Calculated properties

DFT (PBE) run on TaNbW2As8 (Cm), -1% biaxial strain in the (100) plane finished: calculated VBM–CBM gap = 0.00 eV
GFN1-xTB (tight binding) run on willemite-II Si3N4 (I-43d), -0.75% uniaxial strain along [111] (remark: doubtful) finished: hole eff. mass (directional harmonic avg.) = 2.409 m₀
r2SCAN meta-GGA run on zinc-blende SnC (F-43m) finished: calculated VBM–CBM gap = 0.97 eV
DFT (PBE) run on CuInO2 (copper indium oxide) (P4mm, no. 99) (remark: doubtful) finished: lattice constant c = 3.294 angstrom
DFT (PBEsol) run on NaYbSe2 (R-3m, no. 166) finished: electron effective mass m* = 0.46 m₀
r2SCAN meta-GGA run on SbB3N4 (P-6m2, no. 187), on the lattice of AlB3N4 finished: density of states N(E) averaged over approximately EF ± 0.2 eV = 0.105 states/eV per atom
DFT (PBE) run on SnGeS2 (Pmn2_1, no. 31) (remark: doubtful: it includes the strain energy of another functional's geometry) finished: formation energy from the elements = -0.35 eV/atom
LDA (VWN) run on Cu6GaSi (Pmm2, no. 25) finished: density of states N(E) averaged over approximately EF ± 0.2 eV = 0.271 states/eV per atom